{"compound": "O4VW", "space_group": "#65", "system": "N_{O} defect (next to 2 V and 1 W), 1 in 16", "method": "PBEsol", "remark": "not the ground state", "density of states within about 0.4 eV of the Fermi level [states/eV per atom]": 0.507, "spin polarisation near the Fermi level [%]": 28.69, "net spin moment of the cell [μB]": 6.221, "largest spin moment on one atom [μB]": 1.119}